* clean Ru(0001) surface, tetrakis(dimethylamido)hafnium adsorbed on a full inhibitor layer of pyridine (bound by pyridine → pyridine*; 2.5 per nm²), less one molecule per cell,, cell footprint 1.57 nm²: r²SCAN+rVV10 minimum H(molecule)–Ru(surface) distance 2.14 angstrom, z(Hf, precursor) − z(top heavy atom, undisturbed layer) 2.8 angstrom, net charge of the adsorbed molecule by Bader charge analysis 0.06 e